* Ge2S5Sc2 (P-3m1, #164): GLLB-SC calculated bandgap 1.7 eV
* Cd2SeTe (Ima2, #46): HSE06@PBE calculated bandgap 1.0 eV
* Ir2NiPtSi4 (Pm, #6), lattice parameters set to Co2PtNiSi4 values: WC calculated bandgap 0.0 eV
* In4As3N (P-43m): SevenNet-l3i5 (machine-learned potential) volume per atom 25 Å³/atom
* AlBN2 (P-6m2, #187): optB88-vdW formation energy -0.6 eV/atom
* 3R-MoS2 (R3m, #160), uniaxially strained by +2% along [0001]: GFN1-xTB (tight binding) (remark: doubtful: it relaxed to a cell whose proportions differ from the given one's by over 8%) calculated smallest direct gap 1.396 eV
* ZrVSi2 (Pmmm), on the lattice of TiVSi2: GGA-PBE (remark: without LO-TO splitting) highest-frequency Γ mode without LO–TO splitting 477 cm^-1
* Na2O6TiW (R3, #146), -1.5% uniaxial deformation along [11-20], cell otherwise fixed: GGA-PBE elastic strain energy 2.000 meV/atom, uniaxial stress (tension positive) -3.311 GPa